Simulation summary

Within rSCAN, AlB₃N₃P [P6̄m2] is found to have a calculated band-gap energy of 0.56 eV.
Within DFT-PBE, CuAu-ordered AlGaAs₂ (+1.5% (110) biaxial strain) (remark: doubtful) is found to have an average high-frequency dielectric constant of 12.70.